## Na₃Cu₃P₂S₈ (P1)
HSE06 results
ΔH_f: -0.67 eV atom⁻¹

## TaW₂Ti₄Mo₂ (C2/m)
N12 results
remark: doubtful: it includes the strain energy of another functional's geometry
ΔH_f: -0.04 eV atom⁻¹